First-principles data

At the PBE+U level, Li1 Mn1 Na3 O3 (space group Cc) shows a mean atomic volume of 15.2 Å³ per atom. According to DFT (PBEsol), ordered Cd$_{3}$Sb$_{1.5}$As$_{0.5}$ (space group R$\bar{3}$m) has a mean atomic volume of 28.7 Å³ per atom. At the PET-OMAD-S (machine-learned potential) level, N4 Sn3 (space group I$\bar{4}$3d) shows an enthalpy of formation of 0.20 eV/atom. According to DFT-LDA, ordered TaMoS$_{3.5}$Se$_{0.5}$ (space group P3m1) (+1.5% equibiaxial strain in (0001)) has a calculated VBM–CBM gap of 0.00 eV. At the vdW-DF-C09 level, GaAlO3 (space group Cm) (-1.6% biaxial strain in the (001) plane) shows an electron effective mass m* of 0.31 m0. At the SevenNet-0 (machine-learned potential) level, Mn1 O4 V1 (space group Cmmm) shows a mean atomic volume of 10.7 Å³ per atom. At the DFT (PBEsol) level, In2 Pt8 Te1 (space group P4/mmm) shows a mean atomic volume of 16.8 Å³ per atom. According to DFT (PBEsol), Ag3 I4 Na1 (space group P$\bar{4}$3m) (+1.5% equibiaxial strain in (001), other strain components zero) has an electron effective mass m* of 0.21 m0.